According to rev-vdW-DF2, the band of the bend of OH bonded to Si (mixed with the motion of the slab's own bonds; the higher in wavenumber of 2 such; 3 modes per cell) at the reacting site before the step Mo(CO)6 → Mo(CO)5* + CO on α-cristobalite SiO2(101) with 4.9 single silanols per nm² (1.6 nm² cell) (remark: such values missed their lab check in r2SCAN+rVV10) has a harmonic wavenumber (intensity-weighted mean) of 961 cm-1. According to rev-vdW-DF2, the band of the symmetric Si-H stretch of SiH2 bonded to Si (one mode per cell) at the reacting site after the step Si2H6(g) → Si2H5* + H* (at the two atoms of one dimer (bare Si and bare Si)) on (2×1) reconstruction of clean Si(001) (2.4 nm² cell) (remark: the product may have lower forms) has a harmonic wavenumber of 2112 cm-1.